First-principles data

With PBEsol ΔSCF on r²SCAN+rVV10 geometries, we obtain for an O atom (bonded to 2 Si of the surface) of reacted N2O (split into N2 (with no bond to the surface) and O (on Si)) on Si(100)-2×1 surface saturated with H–Si–Si–NH₂ dimers, all oriented the same way within a row (surface coverage 0.85 nm⁻²) (remark: other products may be lower) a core-level O 1s binding energy (from the vacuum level of the adsorbate-free surface, calibrated to one measured line) of 535.42 eV. With PBEsol ΔSCF on r²SCAN+rVV10 geometries, we obtain for an O atom (in C3NiO3; bonded to C) of the adsorbed product of the step Ni(CO)4 → Ni(CO)3* + CO* on bare W(110) (coverage 0.88 per nm²) (remark: its lab check passed, but had no case like this; the product may have lower forms; a charge-transfer final state, so the main line may lie higher) a core-level O 1s binding energy (from the Fermi level, calibrated to one measured line) of 532.69 eV. With HSE06 ΔSCF on r²SCAN+rVV10 geometries, we obtain for a surface O atom (bonded to 2 H and 2 La; donating 2 H bonds to O; 0.3 Å above the adsorbate-free surface's top heavy atom) beside reacted HCl (split into Cl (on La) and H (on O)) on hydroxylated hexagonal La₂O₃(0001) (10.0 OH/nm²) (surface coverage 0.83 nm⁻²) (remark: its lab check passed, but had no case like this; one of several forms of this termination; the surface is metastable, as it has a lower form; other products may be lower; a little less sure, as it converged slowly) a core-level O 1s binding energy (from the vacuum level of the adsorbate-free surface, calibrated to one measured line) of 536.16 eV. Calculations on a surface O atom (bonded to H, and to C of the adsorbate; donating an H bond to O; 0.7 Å above the adsorbate-free surface's top heavy atom) beside reacted hexafluoroacetylacetone (enol) (turned into C5H3F6O3 (with OH from the slab, on Ge)) on Ge(100)-2×1 surface saturated with H–Ge–Ge–OH dimers, all oriented the same way within a row (surface coverage 0.78 nm⁻²) with PBEsol ΔSCF on r²SCAN+rVV10 geometries (remark: its lab check passed, but had no case like this; other products may be lower) yield a core-level O 1s binding energy (from the vacuum level of the adsorbate-free surface, calibrated to one measured line) of 537.24 eV. With HSE06 ΔSCF on r²SCAN+rVV10 geometries, we obtain for a surface O atom (bonded to H and 3 Zn; level with the adsorbate-free surface's top heavy atom) beside reacted HF (split into F (on Zn) and H (on O)) on bare wurtzite ZnO(10-10) (coverage 0.75 per nm²) (remark: its lab check passed, but had no case like this; other products may be lower) a core-level O 1s binding energy (from the vacuum level of the adsorbate-free surface, calibrated to one measured line) of 537.58 eV and a core-level O 1s binding-energy shift (relative to the substrate's own line) of 2.20 eV. With PBEsol ΔSCF on r²SCAN+rVV10 geometries, we obtain for an O atom (bonded to H and C, and to Si of the surface) of intact adsorbed EtOH on β-Si₃N₄ (10-10) surface without adsorbates (surface coverage 0.76 nm⁻²) (remark: its lab check passed, but had no case like this; a bond of the surface opens) a core-level O 1s binding energy (from the vacuum level of the adsorbate-free surface, calibrated to one measured line) of 541.70 eV. Calculations on a surface O atom (bonded to Si, and to Si of the adsorbate; 0.4 Å below the adsorbate-free surface's top heavy atom) beside the adsorbed product of the step O-Si(OMe)3* + H2O → O-Si(OH)(OMe)2* + MeOH (earlier: Si(OMe)4 binds at O-H and loses OMe as MeOH) on amorphous SiO₂ with a surface OH density of 4.1 nm⁻² (surface coverage 0.69 nm⁻²) with r²SCAN ΔSCF on r²SCAN+rVV10 geometries (remark: its lab check passed, but had no case like this; one small patch, and a learned potential made the glass; the surface is metastable, as it has a lower form; the product may have lower forms) yield a core-level O 1s binding energy (from the vacuum level of the adsorbate-free surface, calibrated to one measured line) of 538.03 eV, a core-level O 1s binding-energy shift (relative to the substrate's own line) of -0.18 eV, an initial-state part of the O 1s shift (relative to the substrate's own line) of -0.28 eV and a final-state (screening) part of the O 1s shift (relative to the substrate's own line) of 0.10 eV. With r²SCAN ΔSCF on r²SCAN+rVV10 geometries, we obtain for a surface O atom (bonded to 2 Ti, and to Hf of the adsorbate; level with the adsorbate-free surface's top heavy atom; one of 2 alike) beside reacted Hf(NMe2)4 (split into C6H18HfN3 (on O and Ti) and C2H6N (on Ti)) on bare r-TiO₂(110) (rutile phase) (surface coverage 0.87 nm⁻²) (remark: its lab check passed, but had no case like this; other products may be lower) a core-level O 1s binding energy (from the vacuum level of the adsorbate-free surface, calibrated to one measured line) of 535.88 eV, a core-level O 1s binding-energy shift (relative to the substrate's own line) of -0.18 eV, an initial-state part of the O 1s shift (relative to the substrate's own line) of -0.32 eV and a final-state (screening) part of the O 1s shift (relative to the substrate's own line) of 0.14 eV. With PBEsol ΔSCF on r²SCAN+rVV10 geometries, we obtain for a surface O atom (bonded to 2 Hf, and to Zr of the adsorbate; 0.1 Å below the adsorbate-free surface's top heavy atom) beside reacted Zr(NMe2)4 (turned into C8H26N4Zr (with H2 from the slab, on O)) on hydroxylated m-HfO₂(001) slab with 7.6 bridge-bonded OH per nm² of surface (surface coverage 0.95 nm⁻²) (remark: its lab check passed, but had no case like this; other products may be lower) a core-level O 1s binding energy (from the vacuum level of the adsorbate-free surface, calibrated to one measured line) of 535.46 eV and a core-level O 1s binding-energy shift (relative to the substrate's own line) of 0.05 eV. With r²SCAN ΔSCF on r²SCAN+rVV10 geometries, we obtain for an O atom (bonded to C, and to Ti of the surface; accepting an H bond from O) of intact adsorbed hexafluoroacetylacetone (enol) on (111)-oriented TiN with one NH on every N site of the next growth layer (surface coverage 1.08 nm⁻²) (remark: its lab check passed, but had no case like this; an idealized termination; a bond of the surface opens) a core-level O 1s binding energy (from the Fermi level, calibrated to one measured line) of 531.62 eV. Calculations on an O atom (in OH; bonded to H, and to In of the surface) of the adsorbed product of the step H2O → OH* + H* (H2O dissociates at a bond to H) on bare InAs(110) (coverage 0.64 per nm²) with HSE06 ΔSCF on r²SCAN+rVV10 geometries (remark: its lab check passed, but had no case like this; the product may have lower forms) yield a core-level O 1s binding energy (from the vacuum level of the adsorbate-free surface, calibrated to one measured line) of 534.37 eV. With RPBE ΔSCF on r²SCAN+rVV10 geometries, we obtain for an O atom (bonded to 3 Pt of the surface) of adsorbed atomic O on adsorbate-free Pt (111) facet (surface coverage 0.94 nm⁻²) a core-level O 1s binding energy (from the Fermi level, calibrated to one measured line) of 530.06 eV. Calculations on a surface O atom (bonded to 2 H and Al; donating an H bond to O; 0.3 Å below the adsorbate-free surface's top heavy atom) beside reacted SiMe3Cl (split into C3H9Si (on O) and Cl (on Al)) on hydroxylated α-Al2O3(0001), with 5.1 terminal OH and 5.1 bridging OH per nm² (coverage 0.73 per nm²) with HSE06 ΔSCF on r²SCAN+rVV10 geometries (remark: its lab check passed, but had no case like this; other products may be lower) yield a core-level O 1s binding energy (from the vacuum level of the adsorbate-free surface, calibrated to one measured line) of 539.48 eV and a core-level O 1s binding-energy shift (relative to the substrate's own line) of 2.99 eV. Calculations on an O atom (in Cl2HHfO; bonded to H and Hf, and to Ga of the surface; donating an H bond to O) of the adsorbed product of the step O-HfCl3* + H2O → O-HfCl2(OH)* + HCl (earlier: HfCl4 binds at O-H and loses Cl as HCl) on amorphous InGaZnO₄ with a surface OH density of 6.9 nm⁻² (surface coverage 0.86 nm⁻²) with r²SCAN ΔSCF on r²SCAN+rVV10 geometries (remark: its lab check passed, but had no case like this; one small patch, and a learned potential made the glass; the surface is metastable, as it has a lower form; the product may have lower forms) yield a core-level O 1s binding energy (from the vacuum level of the adsorbate-free surface, calibrated to one measured line) of 535.88 eV, a core-level O 1s binding-energy shift (relative to the substrate's own line) of 1.34 eV, an initial-state part of the O 1s shift (relative to the substrate's own line) of 0.13 eV and a final-state (screening) part of the O 1s shift (relative to the substrate's own line) of 1.21 eV. With HSE06 ΔSCF on r²SCAN+rVV10 geometries, we obtain for a surface O atom (bonded to 4 Mg, and to C of the adsorbate; 0.5 Å above the adsorbate-free surface's top heavy atom) beside intact adsorbed hexafluoroacetylacetone (enol) on bare MgO(100) surface (surface coverage 0.71 nm⁻²) (remark: its lab check passed, but had no case like this; at best metastable, as a reacted form is lower; a bond of the surface opens) a core-level O 1s binding energy (from the vacuum level of the adsorbate-free surface, calibrated to one measured line) of 536.07 eV and a core-level O 1s binding-energy shift (relative to the substrate's own line) of 2.38 eV. Calculations on an O atom (bonded to C and Ge) of intact adsorbed Ge(OMe)4 on bare Cu(111) (coverage 1.14 per nm²) with RPBE ΔSCF on r²SCAN+rVV10 geometries (remark: its lab check passed, but had no case like this; at best metastable, as a reacted form is lower; the hole is probably overscreened in this small cell) yield a core-level O 1s binding energy (from the Fermi level, calibrated to one measured line) of 531.07 eV. Calculations on a surface O atom (bonded to In, and to Si of the adsorbate; accepting an H bond from O; 0.6 Å above the adsorbate-free surface's top heavy atom) beside reacted SiMe3Cl (split into C3H9Si (on O) and Cl (on In)) on bixbyite-phase In₂O₃(111) after hydroxylation, with 3.4 OH/nm² in bridging positions (surface coverage 0.56 nm⁻²) with HSE06 ΔSCF on r²SCAN+rVV10 geometries (remark: its lab check passed, but had no case like this; other products may be lower) yield a core-level O 1s binding energy (from the vacuum level of the adsorbate-free surface, calibrated to one measured line) of 534.03 eV and a core-level O 1s binding-energy shift (relative to the substrate's own line) of 0.20 eV. With PBEsol ΔSCF on r²SCAN+rVV10 geometries, we obtain for an O atom (in O2; bonded to O, and to Ga of the surface; accepting an H bond from N) of reacted O3 (split into H2NO (with NH2 from the slab, with no bond to the surface) and O2 (on Ga)) on GaN(10-10), with one NH2 on each top Ga and one H on each top N (coverage 1.01 per nm²) (remark: its lab check passed, but had no case like this; other products may be lower) a core-level O 1s binding energy (from the vacuum level of the adsorbate-free surface, calibrated to one measured line) of 536.28 eV. Calculations on a surface O atom (bonded to Ga, and to Hf of the adsorbate; 1.1 Å above the adsorbate-free surface's top heavy atom) beside reacted HfCl4 (split into Cl3Hf (on Ga and O) and Cl (on Ga)) on β-Ga₂O₃ (010) surface without adsorbates (surface coverage 0.73 nm⁻²) with HSE06 ΔSCF on r²SCAN+rVV10 geometries (remark: its lab check passed, but had no case like this; the surface is metastable, as it has a lower form; other products may be lower) yield a core-level O 1s binding energy (from the vacuum level of the adsorbate-free surface, calibrated to one measured line) of 535.58 eV and a core-level O 1s binding-energy shift (relative to the substrate's own line) of -0.71 eV. With PBEsol ΔSCF on r²SCAN+rVV10 geometries, we obtain for a surface O atom (bonded to H and Y, and to Al of the adsorbate; 1.0 Å above the adsorbate-free surface's top heavy atom) beside the adsorbed product of the step O-H* + AlMe3 → O-AlMe2* + CH4 on hydroxylated bixbyite Y2O3(111), with 3.1 bridging OH per nm² (coverage 0.52 per nm²) (remark: its lab check passed, but had no case like this; the product may have lower forms) a core-level O 1s binding energy (from the vacuum level of the adsorbate-free surface, calibrated to one measured line) of 536.03 eV and a core-level O 1s binding-energy shift (relative to the substrate's own line) of 2.88 eV. With PBEsol ΔSCF on r²SCAN+rVV10 geometries, we obtain for a surface O atom (bonded to 2 Zr, and to Hf of the adsorbate; 0.4 Å below the adsorbate-free surface's top heavy atom) beside the adsorbed product of the step O-H* + O-Hf(NEtMe)3* → (O)2Hf(NEtMe)2* + HNEtMe (earlier: Hf(NEtMe)4 binds at O-H and loses NEtMe as HNEtMe) on hydroxylated monoclinic ZrO2(-111), with 4.5 bridging OH per nm² (coverage 0.75 per nm²) (remark: its lab check passed, but had no case like this; the product may have lower forms) a core-level O 1s binding energy (from the vacuum level of the adsorbate-free surface, calibrated to one measured line) of 534.41 eV and a core-level O 1s binding-energy shift (relative to the substrate's own line) of -0.42 eV. Calculations on a surface O atom (bonded to 2 Ta, and to Ta of the adsorbate; 1.9 Å below the adsorbate-free surface's top heavy atom) beside the adsorbed product of the step O-H* + O-Ta(NMe2)4* → (O)2Ta(NMe2)3* + HNMe2 (earlier: Ta(NMe2)5 binds at O-H and loses NMe2 as HNMe2) on amorphous Ta2O5 with 4.7 OH per nm² (coverage 0.79 per nm²) with r²SCAN ΔSCF on r²SCAN+rVV10 geometries (remark: its lab check passed, but had no case like this; one small patch, and a learned potential made the glass; the surface is metastable, as it has a lower form; the product may have lower forms) yield a core-level O 1s binding energy (from the vacuum level of the adsorbate-free surface, calibrated to one measured line) of 535.69 eV, a core-level O 1s binding-energy shift (relative to the substrate's own line) of 0.45 eV, an initial-state part of the O 1s shift (relative to the substrate's own line) of 0.36 eV and a final-state (screening) part of the O 1s shift (relative to the substrate's own line) of 0.09 eV. With r²SCAN ΔSCF on r²SCAN+rVV10 geometries, we obtain for a surface O atom (bonded to Ir, and to Al of the adsorbate; 0.9 Å above the adsorbate-free surface's top heavy atom) beside reacted AlH3(NMe3) (split into C3H11AlN (on Ir and O) and H (on Ir)) on Ir(111) with a quarter monolayer of O adsorbed at fcc hollows in a (2×2) pattern (surface coverage 0.98 nm⁻²) (remark: its lab check passed, but had no case like this; other products may be lower) a core-level O 1s binding energy (from the Fermi level, calibrated to one measured line) of 528.49 eV. Calculations on an O atom (in O2; bonded to O, and to Pd of the surface) of reacted O3 (split into O2 (on Pd) and O (on Pd)) on adsorbate-free Pd (111) facet (surface coverage 0.95 nm⁻²) with RPBE ΔSCF on r²SCAN+rVV10 geometries (remark: other products may be lower) yield a core-level O 1s binding energy (from the Fermi level, calibrated to one measured line) of 530.68 eV.